Computed values

| compound | symmetry | method | result |
|---|---|---|---|
| C10H28ClN5O11S | C2 | r2SCAN+rVV10 | average QTAIM charge of C 0.47 e; average QTAIM charge of H 0.29 e; average QTAIM charge of O -1.13 e; average QTAIM charge of N -0.74 e; average QTAIM charge of S 4.06 e; average QTAIM charge of Cl -0.77 e |
| Hf<sub>3</sub>V<sub>8</sub>Sn | P3m1, #156 | DFT-r2SCAN | average QTAIM charge of Hf 1.03 e; average QTAIM charge of V -0.27 e; average QTAIM charge of Sn -0.90 e |
| CsReCl6 | R-3 | r2SCAN+rVV10 | average QTAIM charge of Cs 0.89 e; average QTAIM charge of Re 1.99 e; average QTAIM charge of Cl -0.48 e |
| ScHfCr<sub>4</sub> | F222, #22 | DFT-r2SCAN | average QTAIM charge of Sc 1.45 e; average QTAIM charge of Hf 0.90 e; average QTAIM charge of Cr -0.59 e |
| La<sub>3</sub>Ta<sub>2</sub>As<sub>2</sub>N<sub>4</sub> | I4/mmm, #139 | DFT-r2SCAN | average QTAIM charge of La 1.79 e; average QTAIM charge of Ta 2.04 e; average QTAIM charge of As -1.31 e; average QTAIM charge of N -1.71 e |
| YCr<sub>2</sub>Si<sub>2</sub>C | P4/mmm, #123 | DFT-r2SCAN | average QTAIM charge of Y 1.73 e; average QTAIM charge of Cr 0.73 e; average QTAIM charge of Si -0.85 e; average QTAIM charge of C -1.49 e |
| YSc<sub>2</sub>HfP<sub>4</sub> | P2/m, #10 | DFT-r2SCAN | average QTAIM charge of Y 1.79 e; average QTAIM charge of Sc 1.69 e; average QTAIM charge of Hf 1.92 e; average QTAIM charge of P -1.77 e |
| RbY(SeO<sub>4</sub>)<sub>2</sub> | P-3, #147 | DFT-r2SCAN | average QTAIM charge of Rb 0.91 e; average QTAIM charge of Y 2.37 e; average QTAIM charge of Se 3.02 e; average QTAIM charge of O -1.17 e |
| CaMg<sub>7</sub> | P-6m2, #187 | DFT-r2SCAN | average QTAIM charge of Ca 1.16 e; average QTAIM charge of Mg -0.17 e |
| Mg<sub>4</sub>AuIn<sub>2</sub> | I4/mmm, #139 | DFT-r2SCAN | average QTAIM charge of Mg 1.48 e; average QTAIM charge of Au -3.31 e; average QTAIM charge of In -1.31 e |
| Na<sub>2</sub>UPuN<sub>4</sub> | P2/m, #10 | DFT-r2SCAN | average QTAIM charge of Na 0.84 e; average QTAIM charge of U 2.45 e; average QTAIM charge of Pu 2.02 e; average QTAIM charge of N -1.54 e |
| CrPd<sub>14</sub>Bi | P4/mmm, #123 | DFT-r2SCAN | average QTAIM charge of Cr 1.03 e; average QTAIM charge of Pd -0.13 e; average QTAIM charge of Bi 0.76 e |
| MgCoIn4 | Pmma | DFT-r2SCAN | average QTAIM charge of Mg 1.45 e; average QTAIM charge of Co -0.79 e; average QTAIM charge of In -0.17 e |
| Ag(NH<sub>3</sub>)I | P2<sub>1</sub>/m, #11 | r2SCAN+rVV10 | average QTAIM charge of Ag 0.40 e; average QTAIM charge of N -1.14 e; average QTAIM charge of H 0.41 e; average QTAIM charge of I -0.48 e |
| BaSr<sub>3</sub>N<sub>2</sub>H<sub>2</sub> | Cm, #8 | DFT-r2SCAN | average QTAIM charge of Ba 1.25 e; average QTAIM charge of Sr 1.41 e; average QTAIM charge of N -1.94 e; average QTAIM charge of H -0.80 e |
| Pd<sub>12</sub>CuAl<sub>3</sub> | P4/mmm, #123 | DFT-r2SCAN | average QTAIM charge of Pd -0.47 e; average QTAIM charge of Cu 0.31 e; average QTAIM charge of Al 1.78 e |
| NiPd<sub>2</sub>Se<sub>6</sub> | C2/m, #12 | r2SCAN+rVV10 | average QTAIM charge of Ni 0.51 e; average QTAIM charge of Pd 0.31 e; average QTAIM charge of Se -0.19 e |
| NaLiPdSe<sub>2</sub> | Cmc2<sub>1</sub>, #36 | DFT-r2SCAN | average QTAIM charge of Na 0.85 e; average QTAIM charge of Li 0.90 e; average QTAIM charge of Pd 0.01 e; average QTAIM charge of Se -0.88 e |
| SrNiCuGe<sub>2</sub> | I-4m2, #119 | DFT-r2SCAN | average QTAIM charge of Sr 1.38 e; average QTAIM charge of Ni -0.27 e; average QTAIM charge of Cu -0.16 e; average QTAIM charge of Ge -0.47 e |
| PtZnSn | Pnma, #62 | DFT-r2SCAN | average QTAIM charge of Pt -1.29 e; average QTAIM charge of Zn 0.53 e; average QTAIM charge of Sn 0.76 e |
| FrReF<sub>6</sub> | R-3m, #166 | DFT-r2SCAN | average QTAIM charge of Fr 0.98 e; average QTAIM charge of Re 2.93 e; average QTAIM charge of F -0.65 e |
| silver orthomolybdate (Ag<sub>2</sub>MoO<sub>4</sub>) | Fd-3m, #227 | DFT-r2SCAN | average QTAIM charge of Ag 0.76 e; average QTAIM charge of Mo 2.66 e; average QTAIM charge of O -1.05 e |
| sodium astatide (NaAt) | Fm-3m, #225 | r2SCAN+rVV10 | average QTAIM charge of Na 0.86 e; average QTAIM charge of At -0.86 e |
| TlScP<sub>2</sub>S<sub>6</sub> | Fdd2, #43 | r2SCAN+rVV10 | average QTAIM charge of Tl 0.65 e; average QTAIM charge of Sc 1.86 e; average QTAIM charge of P 1.32 e; average QTAIM charge of S -0.86 e |